DFT results

Crystal & Symmetry & System & Method & Remark & Result \\
\hline
RbKN4 & C2/m & (010) surface, 4.4 Å film & DFT (PBEsol) & - & work function Φ 1.51 eV \\
monoclinic intermetallic Pd$_{4}$AuAl & C2/m & neutral gold-site vacancy, supercell size: 36 atoms, reference: pure elements & r2SCAN meta-GGA & - & formation energy 1.50 eV \\
monoclinic HfZrS$_{2}$Se$_{2}$ & Cm & 2D form, number of layers: 1 & rVV10 & doubtful & electron band mass 0.44 m0 \\
triclinic iron aluminum silicide Fe$_{3}$Al$_{2}$Si$_{3}$ & P$\bar{1}$ & tin substitutional on silicon (6-fold site), 1/12 substitution & DFT (PBEsol) & - & computed occupied-unoccupied gap 0.163 eV \\
hexagonal intermetallic Be$_{2}$Zr & P6/mmm & - & HSE06 hybrid DFT & doubtful: it includes the strain energy of another functional's geometry & heat of formation -0.20 eV per atom \\
monoclinic rubidium calcium zinc selenide Rb$_{2}$CaZn$_{2}$Se$_{4}$ (010) surface & C2/m & t$_{film}$ = 4.1 Å & HSE06 hybrid DFT & - & ionisation energy 5.02 eV \\
SnO & Pca21 & sheet, 2 layers & r²SCAN+SOC & - & harmonic mean of the directional hole effective masses 2.287 m0 \\
tetragonal intermetallic CoPd$_{8}$ & I4/mmm & neutral interstitial boron atom, 27-atom supercell, Pd-rich conditions & r2SCAN meta-GGA & - & formation energy -0.71 eV \\